Computed values

Calculations on SnSe, doped with 10^18.2 cm⁻³ Na, grown at 310 °C with anion share 1 with VASP (PBEsol with hybrid band edges) yield a common logarithm of the number of holes per cubic centimeter of 18.30 and a dopant chemical potential relative to saturation of -0.289 eV.
With HSE (25% exact exchange in Si, 33% in Ge) defect energies with mass action, we obtain for Si–10% Ge alloy with Ga and Sn concentrations of 10^20.35 and 10^20 cm⁻³ respectively, grown at 900 °C and a hydrogen partial pressure of 10^0 bar a common logarithm of the number of holes per cubic centimeter of 20.35 and a dopant chemical potential relative to saturation of 0.344 eV.
Calculations on SnO doped to 10^18.7 cm⁻³ with sodium and grown at 520 °C with the anion chemical potential a fraction 1 of the way from the anion-poor to the anion-rich limit with our DFT code (r2SCAN) yield a common logarithm of the number of holes per cubic centimeter of 19.37, an acceptor energy level of 0.0606 eV and a dopant chemical potential relative to saturation of -0.248 eV.
With VASP (PBEsol), we obtain for a crystal of ZnTe with arsenic doping of 10^19.2 per cm³, thermally annealed at 375 °C following 900 °C growth at anion share 0.1 under hydrogen at 10^0 bar a common logarithm of the number of holes per cubic centimeter of 19.20, a log₁₀(compensating charge density/cm⁻³) of 14.54 and a dopant chemical potential relative to saturation of -0.656 eV.